Simulation summary

According to DFT-r2SCAN, triclinic thallium ytterbium zinc chloride TlYbZnCl7 (P-1) has a theoretical density of 3.88 g/cm^3, an E_hull (compound itself excluded from the hull) of 27 meV per atom and an atomisation energy per atom of 3.09 eV atom⁻¹.